First-principles data

## ordered In$_{0.5}$Al$_{0.5}$N (P3m1, #156), +1.5% (0001) biaxial strain
PBEsol results
strain-induced change in total energy: 5.291 meV atom⁻¹
average in-plane stress (tensile positive): 4.320 GPa

## CrTaTe4, two-dimensional structure
PBEsol results
E$_{vac}$ − E$_F$: 4.6 eV

## AgTaO$_3$ (Pm$\bar{3}$m, #221), -1% (001) biaxial strain
PBEsol results
conduction-band effective mass: 0.32 m₀

## Co$_4$InTl (P$\bar{6}$m2, #187)
PET-OMat-S (machine-learned potential) results
arithmetic mean of the Voigt and Reuss shear moduli: 17.76 GPa
Young's modulus E in the Hill approximation: 50.90 GPa
elastic modulus C$_{11}$: 166.8 GPa
elastic modulus C$_{12}$: 159.9 GPa
elastic modulus C$_{13}$: 52.09 GPa
elastic modulus C$_{33}$: 270.3 GPa